DFT results

With DFT-PBEsol, we obtain for CrTiTaC3 [Imm2] (remark: doubtful: it relaxed to a cell whose proportions differ from the given one's by over 8%) a volume of 9.8 Å³ per atom.